Computed values

LDA predicts that orthorhombic dicadmium stannate(010) (t_film = 5.0 Å) has an electron affinity of 5.12 eV.

PBEsol+D3 predicts that gamma-lithium aluminium oxide(001) (t_film = 7.8 Å) has an electron affinity of 2.60 eV.

PBE gives a freestanding sheet of Ga2 In2 Se1 Te3 (remark: doubtful) an electron affinity of 3.68 eV.

PBEsol gives ordered Si0.5Ge0.25Sn0.25(11-20) (P3m1) (8.1-Å-thick slab passivated with hydrogen) an electron affinity of 3.43 eV.

rev-vdW-DF2 predicts that a sheet of SnGeS2 (P21/m) (2 layers) has an electron affinity of 4.07 eV.

revTPSS gives the (100) surface of TiSiO4 (Cmmm) (15.6 Å film) an electron affinity of 6.46 eV.

PBE predicts that Ca1 N1 P1 Zr1(11-20) (R3m) (t_film = 5.3 Å) has an electron affinity of 2.89 eV.

LDA gives a freestanding sheet of Hf1 S2 Se2 Zr1 (P2/m) (2-layer stack) an electron affinity of 5.59 eV.

Experiment gives GaSe (phase not stated) an electron affinity of 3.35 eV. PBE+D3 predicts that a freestanding sheet of δ-gallium monoselenide (4-layer stack) (remark: doubtful) has an electron affinity of 4.00 eV.

r2SCAN gives a (001) thin film of tin(IV) oxide (SnO2) (film thickness ~8 Å) an electron affinity of 5.72 eV.

PBEsol predicts that As1 Ga3 Sb2(11-20) (P3m1) (t_film = 8.5 Å) has an electron affinity of 4.01 eV.

In the lab, SiO2 (amorphous) shows an electron affinity of 0.9 eV (298 K). LDA gives the (110) surface of stishovite (SiO2) (P42/mnm) (8.8 Å film) an electron affinity of 4.47 eV.